Computed values

octafluorocyclobutane adsorbed on bare CoSi2(111), ending in a Si-Co-Si trilayer (intact molecule, surface coverage 0.91 nm^-2) was studied in vdW-DF2 (remark: not checked against measurements), where its adsorption energy (negative if bound) equals -0.31 eV.
Within optB88-vdW//rev-vdW-DF2, TaCp(CO)4 adsorbed on Al-terminated Al3Ta(110) precovered with 17.2 Al per nm² (1.86 nm² cell) (remark: the same calculation in rev-vdW-DF2 missed its lab check on clean surfaces) is found to have an adsorption energy (negative if bound) of -0.68 eV and a change in adsorption energy from the clean surface (positive if weaker) of 0.21 eV.
AlF3 on the mixed aluminum/nickel-terminated NiAl (110) surface was studied in optB88-vdW//rev-vdW-DF2 (remark: the same calculation in rev-vdW-DF2 missed its lab check), where its adsorption energy (negative if bound) equals -1.95 eV and its formation energy (against Al(s), HF(g) and H2(g)) equals -6.02 eV.
Within rev-vdW-DF2//r2SCAN+rVV10, O2-adsorbed hydroxylated α-Al2O3 (0001) surface, 15.3 bridging OH groups/nm² (intact molecule, surface coverage 0.73 nm^-2) (remark: not checked against measurements) is found to have an adsorption energy (negative if bound) of -0.12 eV.
Within ωB97M-V//r2SCAN+rVV10, C2H4 adsorbed on α-cristobalite SiO2(101) with 4.9 Si-CH3 per nm² (intact molecule, surface coverage 0.61 nm^-2) (remark: not checked against measurements) is found to have an adsorption energy (negative if bound) of -0.22 eV.
Within optB88-vdW//rev-vdW-DF2, NbF4 adsorbed on the (10-12) facet of NbSi2 with Si as the terminating layer (remark: the same calculation in rev-vdW-DF2 missed its lab check; some starts fell apart, so it may be short-lived) is found to have an adsorption energy (negative if bound) of -2.20 eV and a formation energy (against Nb(s), HF(g) and H2(g)) of -5.24 eV.
acetylacetone (enol) adsorbed on hydroxylated monoclinic HfO2(001), with 7.6 bridging OH per nm² (intact molecule, surface coverage 0.95 nm^-2) was studied in r2SCAN+rVV10 (remark: not checked against measurements; at best metastable, as a reacted form is lower in r2SCAN+rVV10), where its adsorption energy (negative if bound) equals -1.21 eV.
Within rev-vdW-DF2, C2H6 adsorbed on TiN(111) terminated by a NH monolayer that continues the N sublattice (intact molecule, surface coverage 1.08 nm^-2) (remark: not checked against measurements; an idealized termination) is found to have an adsorption energy (negative if bound) of -0.20 eV.
Within RPBE-D3//r2SCAN+rVV10, WF6 adsorbed on the hydroxylated (0001) surface of wurtzite ZnO with 5.6 bridging OH per nm² (intact molecule, surface coverage 0.92 nm^-2) (remark: not checked against measurements; the slab has an unscreened polarization field; a bond of the surface opens) is found to have an adsorption energy (negative if bound) of -2.56 eV.
adsorbed Si2Cl6 on unpassivated Si(100) with a p(2×2) buckled-dimer reconstruction (intact molecule, surface coverage 0.85 nm^-2) was studied in ωB97M-V//r2SCAN+rVV10 (remark: the same calculation in r2SCAN+rVV10 missed its lab check; at best metastable, as a reacted form is lower in r2SCAN+rVV10), where its adsorption energy (negative if bound) equals -1.40 eV.
Within ωB97M-V//r2SCAN+rVV10, ZrCp(NMe2)3 adsorbed on bare AlN(10-10) (intact molecule, surface coverage 0.59 nm^-2) (remark: not checked against measurements; partly dissociated, with a bond stretched by over 18%; at best metastable, as a reacted form is lower in r2SCAN+rVV10) is found to have an adsorption energy (negative if bound) of -4.76 eV.
CH3CH2CH2CH3 adsorbed on Co(0001) was studied in r2SCAN+rVV10//rev-vdW-DF2 (remark: the same calculation in rev-vdW-DF2 missed its lab check), where its adsorption energy (negative if bound) equals -0.55 eV and its formation energy (against CH4(g) and H2(g)) equals 1.67 eV.
Within rev-vdW-DF2, cyclo[CH2CH2CH2CH2CH2CH2CH2CH2] on the Si termination of IrSi(011) (axis setting b < a < c) (remark: this method missed its lab check) is found to have an adsorption energy (negative if bound) of -0.64 eV and a formation energy (against CH4(g) and H2(g)) of 4.83 eV.
Hf(NMe2)4 adsorbed on 4H-SiC(0001), with one OH on each top Si atom (intact molecule, surface coverage 1.02 nm^-2) was studied in rev-vdW-DF2//r2SCAN+rVV10 (remark: not checked against measurements; an idealized termination; at best metastable, as a reacted form is lower in r2SCAN+rVV10), where its adsorption energy (negative if bound) equals -0.69 eV.
Within r2SCAN+rVV10, SiH4 adsorbed on GaN(0001), with NH2 on three in four of the top Ga atoms and NH3 on the rest (coverage 0.95 per nm², intact) (remark: not checked against measurements; the slab has an unscreened polarization field) is found to have an adsorption energy (negative if bound) of -0.23 eV.
Within r2SCAN+rVV10//rev-vdW-DF2, HCl adsorbed on Rh(111) precovered with 7.9 CO per nm² (1.01 nm² cell) (remark: the same calculation in rev-vdW-DF2 missed its lab check on clean surfaces; the slab's lower magnetic state isn't used) is found to have an adsorption energy (negative if bound) of -0.46 eV and a change in adsorption energy from the clean surface (positive if weaker) of -0.01 eV.
SiH3I adsorbed on Si-terminated ZrSi2(021) (axes c < a < b) was studied in r2SCAN+rVV10//rev-vdW-DF2 (remark: the same calculation in rev-vdW-DF2 missed its lab check), where its adsorption energy (negative if bound) equals -0.57 eV and its formation energy (against SiH4(g), HI(g) and H2(g)) equals -1.26 eV.
HI/hydroxylated anatase TiO2(001), terminal OH density 4.7 nm⁻² (intact molecule, surface coverage 0.78 nm^-2) was studied in RPBE-D3//r2SCAN+rVV10 (remark: not checked against measurements; the real surface's reconstruction is left out; at best metastable, as a reacted form is lower in r2SCAN+rVV10), where its adsorption energy (negative if bound) equals -0.39 eV.
WF6 on fluorinated r-SnO2(110) with terminal and bridging F densities of 4.7 and 4.7 nm⁻² (intact molecule, surface coverage 0.78 nm^-2) was studied in RPBE-D3//r2SCAN+rVV10 (remark: not checked against measurements; depends on the slab's thickness), where its adsorption energy (negative if bound) equals -0.28 eV.
Within ωB97M-V//r2SCAN+rVV10, hexafluoroacetylacetone (enol) adsorbed on amorphous InGaZnO4 with 6.9 OH per nm² (coverage 0.86 per nm², intact) (remark: not checked against measurements; one small patch, and a learned potential made the glass; the surface is metastable, as it has a lower form; at best metastable, as a reacted form is lower in r2SCAN+rVV10; a bond of the surface opens) is found to have an adsorption energy (negative if bound) of -1.61 eV.
SiBr3N(CH3)2 adsorbed on the Si-terminated (10-11) surface of hexagonal MoSi2 was studied in r2SCAN+rVV10//rev-vdW-DF2 (remark: the same calculation in rev-vdW-DF2 missed its lab check), where its adsorption energy (negative if bound) equals -0.75 eV and its formation energy (against CH4(g), NH3(g), SiH4(g), HBr(g) and H2(g)) equals -1.60 eV.
Within optB88-vdW//rev-vdW-DF2, CoCl2 on the mixed cobalt/silicon-terminated CoSi (100) surface (remark: the same calculation in rev-vdW-DF2 missed its lab check) is found to have an adsorption energy (negative if bound) of -3.85 eV and a formation energy (against Co(s), HCl(g) and H2(g)) of -2.57 eV.
fluorinated m-ZrO2(-111) (18.0 F/nm²) with adsorbed H2S (intact molecule, surface coverage 0.75 nm^-2) was studied in RPA@PBEsol//r2SCAN+rVV10 (remark: not checked against measurements; the surface is metastable, as it has a lower form; a bond of the surface opens), where its adsorption energy (negative if bound) equals -0.57 eV.
H2 adsorbed on Si-terminated HfSi(210) (axes b < c < a) was studied in RPBE//rev-vdW-DF2 (remark: the same calculation in rev-vdW-DF2 missed its lab check), where its adsorption energy (negative if bound) equals -0.18 eV.
Within vdW-DF2, P(OEt)3 adsorbed on bare Cu(111) (intact molecule, surface coverage 0.67 nm^-2) (remark: the same calculation in r2SCAN+rVV10 missed its lab check) is found to have an adsorption energy (negative if bound) of -1.08 eV.
Within rev-vdW-DF2, OH on clean C54-TiSi2(001) (intact molecule, surface coverage 0.64 nm^-2) (remark: not checked against measurements; the thin slab distorts; the surface is metastable, as it has a lower form) is found to have an adsorption energy (negative if bound) of -4.48 eV.
Within r2SCAN+rVV10//rev-vdW-DF2, WO2I2 on Si-terminated tetragonal WSi2(112) (remark: the same calculation in rev-vdW-DF2 missed its lab check; the surface itself rearranges; some starts fell apart, so it may be short-lived) is found to have an adsorption energy (negative if bound) of -3.48 eV and a formation energy (against W(s), HI(g), H2O(g) and H2(g)) of -4.01 eV.
Within rev-vdW-DF2, SiCl3N(CH3)2/δ-Ni2Si(100) (Ni-terminated, axes b < a < c) (remark: this method missed its lab check) is found to have an adsorption energy (negative if bound) of -1.44 eV and a formation energy (against CH4(g), NH3(g), SiH4(g), HCl(g) and H2(g)) of -2.53 eV.
Within rev-vdW-DF2//r2SCAN+rVV10, SiH2(NEt2)2 adsorbed on hydroxylated bixbyite Y2O3(111), with 3.1 bridging OH per nm² (intact molecule, surface coverage 0.52 nm^-2) (remark: not checked against measurements) is found to have an adsorption energy (negative if bound) of -1.63 eV.
Within HSE06-D3//r2SCAN+rVV10, AlEt3 adsorbed on Si0.5Ge0.5(100), with OH on each dimer's Si and H on its Ge, on alternate sides of the row (intact molecule, surface coverage 0.82 nm^-2) (remark: not checked against measurements; one random arrangement of the alloy; counts from the monomer, though the vapour can be largely dimers; at best metastable, as a reacted form is lower in r2SCAN+rVV10) is found to have an adsorption energy (negative if bound) of -1.57 eV.
WOI3 adsorbed on the W(110) surface was studied in rev-vdW-DF2 (remark: this method missed its lab check; some starts fell apart, so it may be short-lived), where its adsorption energy (negative if bound) equals -6.24 eV and its formation energy (against W(s), HI(g), H2O(g) and H2(g)) equals -6.67 eV.
Within RPBE//rev-vdW-DF2, I_ad on the Si/Ti-terminated (0001) facet of Ti5Si3 (remark: the same calculation in rev-vdW-DF2 missed its lab check; its magnetic state may differ from rev-vdW-DF2's; the program warned about an electronic state) is found to have an adsorption energy (negative if bound) of -3.40 eV and a formation energy (against HI(g) and H2(g)) of -2.37 eV.